| Crystal | Space group | System | Functional | Remark | Result |
|---|---|---|---|---|---|
| In3AlN4 | Cm | interstitial Fe | r²SCAN | - | excess volume of the cell with one added Fe atom over the pristine cell 20.2 Å³; total magnetic moment of the cell with one extra Fe atom relative to the pristine cell 3.04 μB |
| LaCu5Sn | P63/mmc | (10-10) surface | r²SCAN | on (10−10), next to Cu and La | r2SCAN dissociative adsorption energy of H2 (adjacent fragments) -0.71 eV |
| Hf2ZrN2 | #166 | - | r2SCAN+rVV10 | - | compression modulus 220 GPa |
| Gd3CdAlS7 | #173 | - | an estimate of Ce³⁺'s light (r2SCAN+U ΔSCF and a learned potential's force constants, scaled to measurement) | - | predicted energy of the 5d–4f luminescence of Ce³⁺ 2.67 eV |
| YNi5Si3 | #62 | - | r²SCAN | - | compression modulus 178 GPa |
| trigonal iridium ditelluride | - | - | r2SCAN+rVV10 | - | magnetic moment 0.00 μB per atom |
| Bi2AsSe | #166 | (01-18) facet | r2SCAN+rVV10 | perhaps lowered by a distortion | E_surf 0.32 J/m^2 |
| CdIn2GeAs4 | #121 | (1 0 2) facet | r²SCAN | on (102), N next to Ge, H to As | DFT-r2SCAN reaction barrier for NH3 dissociation from the adsorbed molecular precursor 1.22 eV; r2SCAN activation energy for NH3 dissociation from the gas phase 0.13 eV; r2SCAN dissociative adsorption energy of NH3 (adjacent fragments) -0.51 eV; NH3 dissociation TS energy (r2SCAN) 0.132 eV |
| Nb3In | #223 | (2 1 1) facet | RPBE | - | H adsorption energy (RPBE) -0.93 eV; ΔE_OH* (RPBE) -1.58 eV; E_ads(H) − E_ads(OH) (RPBE) 0.65 eV |
| Li3Al2VO6 | #12 | - | r²SCAN | - | ρ 3.67 g/cc; energy relative to the most stable decomposition products 40 meV atom⁻¹; cohesive energy 5.60 eV atom⁻¹ |
| La2Mn3ZnGe4 | #115 | - | r²SCAN | - | ρ 6.73 g/cc; energy relative to the most stable decomposition products -3 meV atom⁻¹; cohesive energy 4.08 eV atom⁻¹; Fermi-level density of states 0.26 per eV per atom |
| Mg8Sc15RhO32 | #166 | - | r2SCAN0 | - | magnetic moment 0.00 μB per atom |